Simulation summary

- interstitial hydrogen near the interface between amorphous Al₂O₃ and the underlying amorphous InGa₃Zn₂O₈, 1.3 Å inside a-InGa₃Zn₂O₈ from interface 2, coordinated by 1 O (q = +1) or by 1 Ga and 1 In (q = -1): hybrid DFT (HSE06) (remark: one site in one model; one charge is only metastable; this method missed its lab check) ε(+1/0) − E_VBM, a-InGa₃Zn₂O₈ 5.63 eV, (+1/0) charge transition level below the CBM of amorphous InGa₃Zn₂O₈ -2.77 eV, ε(+1/0) − E_VBM, a-Al₂O₃ 5.25 eV, (+1/0) charge transition level below the CBM of amorphous Al₂O₃ 0.19 eV
- oxygen-vacancy–sulfur complex near the interface of an amorphous HfO₂ film on amorphous InGa₃Zn₂O₈, at a depth of 0.2 Å in amorphous HfO₂ from interface 1: hybrid DFT (HSE06) (remark: one site in one model; a metastable level; includes a wider rearrangement of the stack; this method missed its lab check) ε(+1/0) − E_VBM, a-InGa₃Zn₂O₈ 1.85 eV